Relaxed structures from a DFT study of Co on Si's site at the Lomer edge dislocation in Si (Fd-3m)

They can include metastable forms and reference structures, such as a clean host or a free molecule. Learned potentials proposed many of the starting structures, and made any amorphous part.

The defect in the dipole's cell (CoSi559, net moment 1 μB), relaxed in r2SCAN:
560
Lattice="19.118 -19.3038 -1.9265 19.1181 19.3038 1.9234 0 0 15.3992" pbc="T T T"
Si 12.084 -11.669 -0.08
Si 19.204 -17.251 0.006
Si 21.221 -15.867 0.002
Si 17.394 -15.844 0.007
Si 15.907 -11.674 0.016
Si 19.631 -11.74 0.002
Si 23.473 -11.73 0
Si 14.009 -10.366 -0.046
Si 25.452 -10.362 0
Si 10.221 -10.317 -0.027
Si 17.791 -10.312 0.007
Si 21.554 -10.343 0
Si 8.278 -6.487 -0.016
Si 12.114 -6.487 -0.015
Si 15.822 -6.324 -0.006
Si 19.533 -6.194 -0.001
Si 23.402 -6.155 -0.002
Si 27.355 -6.02 0.002
Si 31.275 -6.021 0.005
Si 10.196 -5.248 -0.011
Si 6.497 -5.034 -0.01
Si 13.896 -5.035 -0.01
Si 17.574 -4.825 -0.004
Si 21.396 -4.802 -0.003
Si 25.293 -4.722 -0.004
Si 33.335 -4.722 0.009
Si 29.315 -4.552 0.006
Si 11.387 -1.251 -0.006
Si 9.005 -1.25 -0.007
Si 5.413 -0.77 -0.003
Si 14.977 -0.77 -0.006
Si 1.543 -0.71 0.001
Si 18.847 -0.714 -0.005
Si 22.726 -0.66 -0.009
Si 35.908 -0.662 0.009
Si 26.686 -0.475 -0.032
Si 31.978 -0.536 0.019
Si 29.329 4.013 1.75
Si 18.856 -18.596 1.931
Si 17.586 -14.487 1.931
Si 21.401 -14.495 1.927
Si 19.537 -13.106 1.928
Si 23.401 -13.132 1.926
Si 15.832 -12.996 1.935
Si 14.025 -9.063 1.887
Si 10.2 -9.036 1.904
Si 17.786 -8.982 1.929
Si 21.554 -8.95 1.924
Si 25.452 -8.925 1.925
Si 29.314 -8.916 1.927
Si 8.271 -7.769 1.904
Si 12.126 -7.765 1.908
Si 15.871 -7.658 1.906
Si 19.628 -7.558 1.926
Si 23.472 -7.56 1.923
Si 27.378 -7.47 1.927
Si 10.195 -4.003 1.915
Si 6.587 -3.732 1.915
Si 13.806 -3.732 1.916
Si 17.385 -3.471 1.922
Si 21.219 -3.43 1.92
Si 25.178 -3.309 1.91
Si 33.464 -3.33 1.94
Si 29.318 -3.087 1.929
Si 8.508 -2.486 1.916
Si 11.884 -2.487 1.917
Si 4.991 -2.106 1.921
Si 15.4 -2.106 1.919
Si 19.194 -2.059 1.921
Si 23.059 -2.01 1.918
Si 35.573 -2.014 1.934
Si 31.571 -1.879 1.945
Si 27.074 -1.845 1.906
Si 7.942 1.893 1.923
Si 12.45 1.892 1.922
Si 3.942 2.019 1.926
Si 16.451 2.019 1.921
Si 20.31 2.053 1.919
Si 24.111 2.102 1.918
Si 34.523 2.101 1.94
Si 27.66 2.481 1.914
Si 10.195 3.111 1.924
Si 6.048 3.343 1.925
Si 14.344 3.342 1.923
Si 18.292 3.436 1.921
Si 22.121 3.458 1.919
Si 25.725 3.705 1.901
Si 32.925 3.722 1.94
Si 8.26 7.489 1.926
Si 12.133 7.489 1.926
Si 16.04 7.573 1.924
Si 19.886 7.561 1.918
Si 23.62 7.613 1.909
Si 27.469 7.649 1.854
Si 10.197 8.935 1.928
Si 14.06 8.941 1.927
Si 25.515 8.926 1.857
Si 17.96 8.958 1.924
Si 21.732 8.982 1.915
Si 23.691 12.976 1.908
Si 16.109 13.148 1.93
Si 19.977 13.109 1.923
Si 18.114 14.502 1.928
Si 21.937 14.475 1.918
Si 30.996 2.482 2.017
Si 12.12 -11.579 3.836
Si 14.041 -10.312 3.838
Si 8.277 -6.492 3.833
Si 12.117 -6.489 3.834
Si 15.809 -6.345 3.839
Si 19.532 -6.193 3.849
Si 23.404 -6.151 3.844
Si 10.196 -5.254 3.836
Si 6.497 -5.037 3.837
Si 13.896 -5.036 3.84
Si 17.563 -4.84 3.843
Si 21.395 -4.8 3.846
Si 25.297 -4.716 3.841
Si 9.004 -1.253 3.843
Si 11.386 -1.254 3.843
Si 5.415 -0.773 3.847
Si 14.975 -0.772 3.844
Si 18.846 -0.713 3.844
Si 22.724 -0.662 3.845
Si 26.67 -0.529 3.848
Si 7.549 0.539 3.847
Si 12.841 0.539 3.846
Si 16.782 0.664 3.845
Si 20.655 0.709 3.844
Si 24.533 0.77 3.843
Si 28.132 1.254 3.849
Si 10.196 4.575 3.849
Si 14.218 4.742 3.848
Si 18.111 4.808 3.845
Si 21.928 4.815 3.842
Si 25.616 5.015 3.823
Si 29.328 5.198 3.754
Si 16.109 6.17 3.849
Si 19.976 6.197 3.845
Si 23.686 6.301 3.833
Si 27.417 6.44 3.82
Si 31.229 6.452 3.827
Si 25.492 10.236 3.792
Si 21.729 10.317 3.839
Si 17.957 10.352 3.849
Si 23.643 11.641 3.817
Si 19.884 11.742 3.846
Si 22.122 15.837 3.842
Si 20.314 17.248 3.848
Si 19.203 -17.25 3.855
Si 21.22 -15.867 3.851
Si 17.394 -15.843 3.857
Si 15.896 -11.684 3.858
Si 19.633 -11.738 3.853
Si 23.473 -11.728 3.851
Si 25.452 -10.36 3.851
Si 17.784 -10.321 3.853
Si 21.555 -10.34 3.851
Si 27.354 -6.019 3.851
Si 31.275 -6.021 3.855
Si 33.337 -4.727 3.865
Si 29.314 -4.553 3.855
Si 1.547 -0.715 3.853
Si 35.908 -0.663 3.86
Si 31.967 -0.533 3.873
Si 3.609 0.664 3.851
Si 34.102 0.77 3.865
Si 30.509 1.253 3.934
Si 6.174 4.742 3.85
Si 33.024 5.019 3.863
Si 8.235 6.041 3.851
Si 12.157 6.04 3.851
Si 14.059 10.378 3.853
Si 16.038 11.743 3.854
Si 12.133 11.833 3.856
Si 18.294 15.871 3.854
Si 29.313 3.998 5.737
Si 27.391 7.732 5.739
Si 25.465 8.993 5.744
Si 23.694 12.97 5.744
Si 18.854 -18.595 5.78
Si 17.581 -14.485 5.78
Si 21.397 -14.496 5.777
Si 19.533 -13.107 5.777
Si 23.398 -13.133 5.775
Si 15.826 -12.994 5.786
Si 10.199 -9.023 5.761
Si 14.029 -9.049 5.781
Si 17.782 -8.987 5.777
Si 21.556 -8.946 5.775
Si 25.452 -8.922 5.777
Si 29.313 -8.913 5.779
Si 8.265 -7.76 5.763
Si 12.127 -7.757 5.764
Si 15.875 -7.651 5.776
Si 19.626 -7.561 5.774
Si 23.476 -7.552 5.775
Si 27.378 -7.465 5.78
Si 10.195 -4.007 5.764
Si 6.586 -3.736 5.765
Si 13.804 -3.735 5.767
Si 17.382 -3.474 5.765
Si 21.216 -3.432 5.771
Si 25.166 -3.328 5.773
Si 33.462 -3.327 5.794
Si 29.315 -3.094 5.783
Si 8.507 -2.49 5.766
Si 11.882 -2.49 5.767
Si 4.991 -2.109 5.771
Si 15.398 -2.107 5.768
Si 19.191 -2.061 5.767
Si 23.056 -2.014 5.771
Si 35.572 -2.014 5.786
Si 27.061 -1.881 5.775
Si 31.568 -1.877 5.8
Si 7.941 1.892 5.772
Si 12.448 1.892 5.771
Si 3.942 2.019 5.776
Si 16.448 2.019 5.77
Si 20.305 2.053 5.768
Si 24.105 2.104 5.766
Si 34.523 2.104 5.788
Si 27.627 2.484 5.768
Si 10.194 3.111 5.773
Si 6.047 3.342 5.774
Si 14.342 3.342 5.772
Si 18.288 3.437 5.77
Si 22.115 3.46 5.767
Si 25.703 3.725 5.76
Si 32.926 3.727 5.796
Si 8.26 7.491 5.777
Si 12.131 7.491 5.777
Si 16.035 7.575 5.774
Si 19.875 7.567 5.77
Si 23.613 7.618 5.756
Si 10.195 8.937 5.779
Si 14.056 8.944 5.779
Si 17.951 8.964 5.776
Si 21.724 8.982 5.763
Si 29.317 9 5.759
Si 16.111 13.146 5.783
Si 19.977 13.109 5.771
Si 18.115 14.502 5.779
Si 21.94 14.471 5.76
Si 31.001 2.489 5.853
Si 19.197 -17.249 7.704
Si 21.216 -15.868 7.701
Si 17.387 -15.841 7.705
Si 15.888 -11.684 7.71
Si 19.626 -11.739 7.702
Si 23.47 -11.729 7.7
Si 12.081 -11.63 7.734
Si 25.449 -10.361 7.701
Si 10.199 -10.299 7.689
Si 14.01 -10.344 7.713
Si 17.778 -10.321 7.703
Si 21.551 -10.342 7.699
Si 8.275 -6.487 7.691
Si 12.113 -6.487 7.694
Si 15.821 -6.324 7.694
Si 19.533 -6.193 7.698
Si 23.405 -6.149 7.704
Si 27.355 -6.015 7.707
Si 31.272 -6.014 7.711
Si 10.194 -5.25 7.691
Si 6.494 -5.034 7.693
Si 13.895 -5.034 7.694
Si 17.573 -4.826 7.694
Si 21.396 -4.801 7.698
Si 25.297 -4.713 7.709
Si 33.324 -4.702 7.732
Si 29.314 -4.543 7.716
Si 9.003 -1.254 7.691
Si 11.385 -1.254 7.691
Si 5.413 -0.773 7.696
Si 14.975 -0.771 7.693
Si 1.545 -0.715 7.701
Si 18.844 -0.716 7.693
Si 22.723 -0.661 7.694
Si 35.903 -0.659 7.711
Si 26.668 -0.529 7.699
Si 31.957 -0.518 7.727
Si 7.548 0.539 7.696
Si 12.84 0.539 7.694
Si 3.607 0.664 7.7
Si 16.781 0.665 7.694
Si 20.653 0.708 7.692
Si 24.53 0.773 7.692
Si 34.097 0.777 7.716
Si 28.126 1.256 7.696
Si 10.194 4.574 7.699
Si 6.172 4.742 7.7
Si 14.216 4.741 7.697
Si 18.107 4.808 7.695
Si 21.922 4.818 7.689
Si 25.603 5.029 7.684
Si 33.016 5.025 7.72
Si 29.304 5.226 7.692
Si 8.233 6.04 7.701
Si 12.155 6.04 7.7
Si 16.106 6.171 7.698
Si 19.971 6.197 7.693
Si 23.674 6.311 7.683
Si 27.393 6.468 7.669
Si 31.221 6.459 7.694
Si 21.721 10.321 7.687
Si 25.456 10.289 7.666
Si 14.055 10.382 7.705
Si 17.949 10.357 7.704
Si 19.877 11.744 7.696
Si 23.614 11.677 7.68
Si 12.13 11.838 7.71
Si 16.031 11.752 7.713
Si 22.127 15.827 7.692
Si 18.293 15.871 7.705
Si 20.318 17.24 7.699
Si 30.503 1.272 7.791
Si 18.844 -18.591 9.631
Si 17.569 -14.486 9.631
Si 21.392 -14.496 9.626
Si 19.527 -13.108 9.627
Si 23.395 -13.134 9.625
Si 15.816 -12.993 9.637
Si 10.194 -9.034 9.623
Si 14.042 -9.033 9.619
Si 17.786 -8.984 9.624
Si 21.555 -8.95 9.624
Si 25.452 -8.924 9.626
Si 29.314 -8.916 9.628
Si 8.268 -7.763 9.617
Si 12.123 -7.763 9.62
Si 15.885 -7.639 9.618
Si 19.629 -7.56 9.623
Si 23.472 -7.56 9.625
Si 27.378 -7.469 9.628
Si 10.194 -4.001 9.616
Si 6.584 -3.73 9.617
Si 13.805 -3.73 9.617
Si 17.386 -3.467 9.619
Si 21.218 -3.43 9.622
Si 25.176 -3.307 9.638
Si 29.313 -3.069 9.643
Si 8.506 -2.485 9.617
Si 11.883 -2.486 9.617
Si 4.988 -2.105 9.622
Si 15.4 -2.104 9.619
Si 19.194 -2.057 9.62
Si 23.057 -2.01 9.622
Si 35.565 -2.006 9.64
Si 27.071 -1.84 9.648
Si 7.939 1.892 9.621
Si 12.447 1.892 9.62
Si 3.939 2.019 9.625
Si 16.447 2.019 9.619
Si 20.303 2.053 9.617
Si 24.102 2.107 9.614
Si 34.512 2.112 9.638
Si 27.623 2.491 9.607
Si 10.193 3.111 9.623
Si 6.045 3.342 9.624
Si 14.341 3.341 9.622
Si 18.287 3.437 9.619
Si 22.112 3.461 9.613
Si 25.7 3.727 9.609
Si 8.258 7.49 9.626
Si 12.129 7.49 9.626
Si 16.033 7.574 9.624
Si 19.873 7.565 9.619
Si 23.6 7.628 9.604
Si 27.368 7.778 9.566
Si 10.194 8.936 9.628
Si 14.054 8.943 9.628
Si 17.95 8.961 9.625
Si 21.715 8.989 9.613
Si 25.439 9.017 9.598
Si 23.689 12.976 9.618
Si 19.975 13.11 9.624
Si 16.1 13.161 9.643
Si 18.112 14.504 9.632
Si 21.936 14.475 9.623
Si 33.438 -3.287 9.666
Si 31.541 -1.803 9.689
Si 30.974 2.525 9.725
Si 32.915 3.735 9.655
Si 29.28 4.033 9.674
Si 23.473 -11.73 11.549
Si 12.136 -11.6 11.544
Si 25.452 -10.362 11.55
Si 14.047 -10.317 11.543
Si 21.556 -10.343 11.549
Si 8.277 -6.484 11.539
Si 12.116 -6.481 11.54
Si 15.821 -6.325 11.544
Si 19.532 -6.194 11.547
Si 23.401 -6.156 11.549
Si 10.195 -5.247 11.541
Si 6.495 -5.032 11.542
Si 13.898 -5.031 11.542
Si 17.573 -4.826 11.544
Si 21.395 -4.802 11.546
Si 11.386 -1.25 11.542
Si 9.003 -1.25 11.542
Si 5.411 -0.77 11.547
Si 14.976 -0.77 11.544
Si 18.847 -0.712 11.545
Si 22.724 -0.659 11.546
Si 7.546 0.541 11.546
Si 12.841 0.541 11.545
Si 16.783 0.666 11.544
Si 20.656 0.71 11.542
Si 24.536 0.773 11.535
Si 10.193 4.574 11.548
Si 6.17 4.742 11.549
Si 14.216 4.741 11.547
Si 18.109 4.808 11.545
Si 21.926 4.815 11.538
Si 25.599 5.05 11.516
Si 12.155 6.039 11.55
Si 16.107 6.17 11.548
Si 19.974 6.196 11.543
Si 23.666 6.322 11.531
Si 27.414 6.475 11.461
Si 21.724 10.319 11.541
Si 25.472 10.263 11.546
Si 19.88 11.742 11.548
Si 23.628 11.66 11.547
Si 22.119 15.837 11.547
Si 19.173 -17.244 11.554
Si 21.203 -15.866 11.551
Si 17.353 -15.838 11.557
Si 15.906 -11.679 11.556
Si 19.634 -11.74 11.551
Si 17.791 -10.317 11.55
Si 27.355 -6.018 11.553
Si 31.273 -6.018 11.557
Si 25.292 -4.723 11.55
Si 33.335 -4.722 11.563
Si 29.313 -4.547 11.558
Si 1.538 -0.709 11.553
Si 35.894 -0.653 11.563
Si 26.692 -0.468 11.582
Si 31.91 -0.398 11.634
Si 3.603 0.665 11.55
Si 34.088 0.788 11.568
Si 28.118 1.375 11.597
Si 33.002 5.03 11.581
Si 8.232 6.04 11.55
Si 31.139 6.374 11.594
Si 14.056 10.38 11.554
Si 17.954 10.352 11.55
Si 16.037 11.744 11.557
Si 12.131 11.835 11.558
Si 18.287 15.876 11.557
Si 20.31 17.248 11.552
Si 29.218 5.096 11.72
Si 30.468 1.469 11.766
Si 10.197 -9.037 13.449
Si 25.681 3.746 13.449
Si 18.851 -18.593 13.48
Si 17.588 -14.489 13.48
Si 21.401 -14.497 13.475
Si 19.538 -13.109 13.476
Si 23.401 -13.134 13.474
Si 15.86 -12.972 13.494
Si 14.044 -9.032 13.464
Si 17.787 -8.984 13.476
Si 21.556 -8.951 13.474
Si 25.453 -8.925 13.475
Si 29.314 -8.916 13.476
Si 8.271 -7.765 13.459
Si 12.124 -7.763 13.459
Si 15.887 -7.639 13.47
Si 19.63 -7.56 13.473
Si 23.473 -7.56 13.474
Si 27.379 -7.47 13.476
Si 10.195 -3.999 13.465
Si 6.586 -3.729 13.467
Si 13.805 -3.73 13.467
Si 17.386 -3.468 13.469
Si 21.216 -3.433 13.47
Si 25.169 -3.321 13.472
Si 33.459 -3.32 13.483
Si 29.316 -3.084 13.483
Si 8.507 -2.483 13.467
Si 11.884 -2.484 13.467
Si 4.99 -2.105 13.472
Si 15.4 -2.104 13.469
Si 19.194 -2.057 13.469
Si 23.056 -2.015 13.469
Si 35.571 -2.013 13.483
Si 27.062 -1.866 13.475
Si 31.567 -1.861 13.488
Si 7.937 1.894 13.472
Si 12.45 1.893 13.471
Si 3.93 2.021 13.475
Si 16.455 2.02 13.47
Si 20.319 2.054 13.468
Si 24.123 2.088 13.46
Si 34.465 2.107 13.494
Si 27.756 2.734 13.468
Si 10.193 3.112 13.473
Si 6.04 3.343 13.474
Si 14.345 3.342 13.472
Si 18.297 3.437 13.47
Si 22.134 3.461 13.463
Si 32.888 3.758 13.525
Co 27.748 5.006 13.486
Si 8.26 7.489 13.476
Si 12.132 7.489 13.476
Si 16.037 7.573 13.474
Si 19.88 7.562 13.47
Si 23.607 7.62 13.46
Si 27.42 7.662 13.455
Si 10.196 8.935 13.477
Si 14.058 8.941 13.477
Si 25.487 8.948 13.46
Si 17.955 8.959 13.474
Si 21.722 8.986 13.466
Si 29.325 8.967 13.459
Si 23.688 12.98 13.466
Si 16.108 13.149 13.481
Si 19.977 13.109 13.473
Si 18.114 14.501 13.479
Si 21.935 14.478 13.472
Si 30.807 2.796 13.784
Si 29.509 4.674 14.873
Si 28.16 1.327 15.348
Si 27.543 6.301 15.347
Si 31.145 6.315 15.304
Si 7.548 0.541 15.396
Si 12.842 0.541 15.395
Si 3.607 0.666 15.4
Si 16.784 0.666 15.395
Si 20.657 0.709 15.393
Si 24.537 0.774 15.392
Si 34.099 0.767 15.418
Si 10.196 4.574 15.399
Si 6.174 4.742 15.399
Si 14.22 4.741 15.398
Si 18.117 4.807 15.395
Si 21.941 4.81 15.39
Si 25.62 5.028 15.389
Si 33.062 5.052 15.43
Si 8.235 6.039 15.4
Si 12.158 6.039 15.4
Si 16.113 6.169 15.398
Si 19.985 6.192 15.393
Si 23.686 6.314 15.383
Si 21.726 10.318 15.392
Si 25.477 10.258 15.368
Si 14.058 10.379 15.402
Si 17.956 10.351 15.399
Si 16.038 11.743 15.404
Si 19.882 11.742 15.397
Si 23.631 11.656 15.385
Si 12.132 11.834 15.405
Si 22.122 15.837 15.396
Si 18.292 15.872 15.403
Si 20.313 17.247 15.4
Si 30.529 1.248 15.498
